tungsten-doped α-Ga2O3 (R-3c), 3.12% Ga-site substitution, 1.3×10²¹ cm⁻³, periodic neutral doping, host r2SCAN lattice, site symmetry 3, without spin-orbit coupling by r2SCAN meta-GGA (remark: not checked against measurements) → zone-folding-corrected conduction-band group velocity relative to the undoped band's, at the Fermi level that one electron per dopant would give 0.99, retained spectral weight (unfolded conduction band, at the level for 1 electron/dopant) 97 %, site-projected CB weight on W (at the filling level for 1 electron/dopant) 0.9 %, percentage contribution of the replaced atom to the undoped conduction band, at the level it would fill to if each dopant gave one electron 1.6 %
α-Ga2O3 (R-3c) with F on 1.04% of the O sites (6.5×10²⁰ cm⁻³), periodic array of neutral dopants, at the undoped r2SCAN lattice, no spin-orbit coupling by LAK on r²SCAN geometries (remark: not checked against measurements) → band velocity at EF normalised to the undoped value after correction for band folding by the dopant array 1, spectral weight retained by the unfolded band at EF 99 %, fluorine admixture in the band at the Fermi energy 0.4 %, wavefunction weight of the undoped band on the replaced atom at kF 0.5 %
GaSb:Ge (F-43m, N_Ge = 5.5×10²⁰ cm⁻³, 3.12% of Sb sites), periodically repeated neutral impurity, at the pure host's r2SCAN+rVV10 lattice constants, SOC not included by TASK on r²SCAN geometries (remark: not checked against measurements) → band velocity at EF normalised to the undoped value after correction for band folding by the dopant array 1, spectral weight retained by the unfolded band at EF 99 %, germanium admixture in the band at the Fermi energy 2.4 %, wavefunction weight of the undoped band on the replaced atom at kF 2.4 %
InP:Hg (F-43m, N_Hg = 3.1×10²⁰ cm⁻³, 1.56% of In sites), periodically repeated neutral impurity, at the pure host's r2SCAN+rVV10 lattice constants, SOC not included by LAK on r²SCAN geometries (remark: not checked against measurements) → band velocity at EF normalised to the undoped value after correction for band folding by the dopant array 0.91, spectral weight retained by the unfolded band at EF 79 %, mercury admixture in the band at the Fermi energy 4.9 %, wavefunction weight of the undoped band on the replaced atom at kF 0.4 %
SiGe (F-43m) with O on 1.56% of the Si sites (3.7×10²⁰ cm⁻³), ordered alloy, periodic array of neutral dopants, at the undoped r2SCAN lattice, site symmetry 3m, no spin-orbit coupling by r2SCAN meta-GGA (remark: not checked against measurements; another form is close in energy, and other methods may prefer it) → zone-folding-corrected conduction-band group velocity relative to the undoped band's, at the Fermi level that one electron per dopant would give 0.95, retained spectral weight (unfolded conduction band, at the level for 1 electron/dopant) 89 %, site-projected CB weight on O (at the filling level for 1 electron/dopant) 0.7 %, percentage contribution of the replaced atom to the undoped conduction band, at the level it would fill to if each dopant gave one electron 0.7 %
Te-substituted 2H-MoSe2 (P63/mmc, 2.08% of Se replaced, N_Te = 6.7×10²⁰ cm⁻³), bulk layered structure, periodically repeated neutral impurities, r2SCAN+rVV10 lattice of the pure host, spin-orbit coupling not included by LAK on r²SCAN+rVV10 geometries (remark: not checked against measurements) → zone-folding-corrected conduction-band group velocity relative to the undoped band's, at the Fermi level that one electron per dopant would give 1.02, retained spectral weight (unfolded conduction band, at the level for 1 electron/dopant) 99 %, site-projected CB weight on Te (at the filling level for 1 electron/dopant) 1.0 %, percentage contribution of the replaced atom to the undoped conduction band, at the level it would fill to if each dopant gave one electron 0.5 %
wurtzite CdS, space group P6₃mc (No. 186), doped with Ga at 2.78% of the Cd sites (5.5×10^20 cm^-3), periodically repeated neutral impurity, at the pure host's r2SCAN+rVV10 lattice constants, SOC not included by r2SCAN meta-GGA (remark: not checked against measurements) → band velocity at EF normalised to the undoped value after correction for band folding by the dopant array 0.99, spectral weight retained by the unfolded band at EF 90 %, gallium admixture in the band at the Fermi energy 6.1 %, wavefunction weight of the undoped band on the replaced atom at kF 1.3 %
Zn2SnO4 (P4122), with 25% of Sn replaced by Ce (3.1 × 10^21 cm^-3), periodic charge-neutral doping, pristine r2SCAN lattice constants, SOC not included by LAK on r²SCAN geometries (remark: not checked against measurements) → zone-folding-corrected conduction-band group velocity relative to the undoped band's, at the Fermi level that one electron per dopant would give 1.06, retained spectral weight (unfolded conduction band, at the level for 1 electron/dopant) 82 %, site-projected CB weight on Ce (at the filling level for 1 electron/dopant) 2.3 %, percentage contribution of the replaced atom to the undoped conduction band, at the level it would fill to if each dopant gave one electron 5.7 %